DFT results

[r2SCAN+SOC] RhW (Pmma, no. 51), (010) in-plane biaxial strain of -1.2%: cell volume per atom = 14.4 Å³/atom
[optB88-vdW] La2O2Se (P-3m1, no. 164), external pressure of 2 GPa: calculated bandgap = 2.45 eV
[r2SCAN+D3(BJ)] LuAsO4 (I41/a, no. 88) (remark: doubtful: it includes the strain energy of another functional's geometry): formation energy from the elements = -2.62 eV per atom
[r2SCAN] PbSr2O4 (Cmce, no. 64): conduction-band effective mass = 0.55 mₑ
[WC] WV2HfN4 (Pmm2, no. 25): density of states within about 0.2 eV of the Fermi energy = 0.380 states/eV per atom
[LAK] RbCsTl2BrCl3 (Pm): conduction-band effective mass = 0.49 mₑ
[PET-OMat-S+D3(BJ) (machine-learned potential)] Zn2SiO4-III, strained +3% in shear between [001] and [010] (remark: without LO-TO splitting): maximum zone-center phonon frequency (no LO-TO splitting) = 992 1/cm
[vdW-DF3-opt1] SnIn3Ge2Sb3 (R3, no. 146): cell volume per atom = 26.7 Å³/atom
[r2SCAN-L] ordered Mg0.5Zn0.25Cd0.25Se (Cm, no. 8): formation energy from the elements = -1.06 eV per atom
[PBEsol] NiPdIrTa (I-4m2, no. 119): formation energy from the elements = -0.45 eV per atom
[PBEsol+DMFT] Mn2ScSi2 (I4/mmm, no. 139), using the DyMn2Si2 cell parameters: largest persistent d-electron local moment in the paramagnet = 1.909 μB, maximum equal-time d-shell moment = 2.589 μB
[HSE06] IrCuK2H6 (P-3m1, no. 164), (0001) in-plane biaxial strain of +1%: ε_⊥ (normal to the (0001) plane) = 0.010 %
[HSE06] AgF2H (P63/mmc, no. 194), strained +1.5% in shear between [1-100] and [0001]: calculated bandgap = 3.60 eV
[r2SCAN] NbLi3Te4 (P-43m, no. 215): lowest optical phonon frequency at Γ (imaginary shown as negative) = 34.43 1/cm, average lattice thermal conductivity at room temperature = 1.300 W/(m·K), mean κ_lat of the monoisotopic crystal at room temperature = 1.313 W/(m·K)
[rev-vdW-DF2] Zn3Ti2Hf (P-3m1, no. 164): calculated bandgap = 0.00 eV
[AK13] HgCaF4 (P4/mmm, no. 123): calculated direct band gap = 3.723 eV
[HISS] InTl2Sc3Te6 (C2/m, no. 12): calculated direct band gap = 0.992 eV
[HSE06] ordered Cs0.5Rb0.5HS (Pm, no. 6), (100) in-plane biaxial strain of +0.75%: unit-cell parameter a = 4.749 Å, lattice parameter b = 5.343 Å, lattice parameter c = 7.216 Å, calculated density = 2.627 g/cm^3, average nearest-neighbor distance = 1.968 Å, shortest H nearest-neighbour distance = 1.343 Å
[MGGAC] ZnSiN2 (R-3m, no. 166): orientationally averaged effective hole mass (harmonic average) = 0.687 mₑ
[r2SCAN] BAl4SbAs4 (Imm2, no. 44), external pressure of 6 GPa: ε(0) = 10.4
[HSE06] ordered Cs0.5Rb1.5NiO2 (Amm2, no. 38): Rb–neighbour distance averaged over the 5 closest atoms = 3.011 Å
[PBEsol] SnCsF2Br (Cm, no. 8), uniaxially strained by +0.75% along [010]: calculated direct band gap = 2.906 eV
[N12] AgCu5 (P2/m, no. 10): density of states within about 0.4 eV of the Fermi energy = 0.291 states/eV per atom
[PBEsol] InBi2ScO6 (R3, no. 146): cell volume per atom = 13.9 Å³/atom